Calculated properties

| Compound | Symmetry | Theory | Result |
|---|---|---|---|
| Au4P2S6 | C2/m | r2SCAN+D4 | min ω_opt(Γ) -106 cm⁻¹; wavenumber of the highest vibrational mode at the Brillouin zone center with TO–LO splitting 596 cm⁻¹ |
| Pd3In | Pm-3m | r²SCAN | ρ(300 K) for 8 nm × 8 nm wire from r2SCAN 24.2 micro-ohm cm |
| pyrochlore Ca2Nb2O7 | - | r²SCAN | mean effective mass m* of the heavier charge carrier 2.78 mₑ |
| Bi3SI7 | P3m1 | r2SCAN+D4 | net magnetic moment μ 0.00 μB per atom |
| BaNiAs | P63/mmc | r²SCAN | average volume per atom 23.9 Å³ per atom |
| AgBiO2 | R-3m | r2SCAN, of the electrons alone, at long wavelengths | refractive index n 2.448; birefringence Δn 0.265 |
| Pd2AuIn | I4/mmm | r²SCAN | ρ_calc 13.07 g cm⁻³; decomposition energy ΔE_d (compound minus competing phases) 11 meV per atom; cohesive energy of the solid 3.97 eV atom⁻¹; DOS at E_F 0.25 per eV per atom |
| Hg(OH)F | Pmn21 | r2SCAN+rVV10 | min ω_opt(Γ) 31 cm⁻¹; wavenumber of the highest vibrational mode at the Brillouin zone center with TO–LO splitting 3407 cm⁻¹; mean wavenumber of the polar vibrational modes 115 cm⁻¹ |